First-principles data

[r2SCAN] amorphous 1:4:1 indium-gallium-zinc oxide, O atom (bonded to 2 Ga and 2 Zn; 2.68 Å from the defect) at an O vacancy holding two H (charge +2; as one H on metal and a hydroxyl; the missing O was bonded to 1 In, 1 Ga and 2 Zn; nearest metals Zn at 1.9 Å, Zn at 2.0 Å, Ga at 2.2 Å, In at 2.4 Å and Ga at 3.5 Å) (remark: such values missed their lab check; a learned potential made the glass; the structure isn't a minimum in HSE06): quadrupole coupling C_Q of ¹⁷O = -2.73 MHz, field-gradient asymmetry η = 0.71